First-principles data

SevenNet-0 (machine-learned potential) predicts that an atomically thin sheet of Pt2SeSTe2 (remark: doubtful: the cell and its end members may not have kept one structure) has a mixing enthalpy ΔH_mix with respect to PtSeTe and PtSTe in the same 2D structure of 4.241 meV atom⁻¹.
SevenNet-0 (machine-learned potential) gives an atomically thin sheet of Pt4SeS3Te4 (remark: doubtful: the cell and its end members may not have kept one structure) a mixing enthalpy ΔH_mix with respect to PtSeTe and PtSTe in the same 2D structure of 3.179 meV atom⁻¹.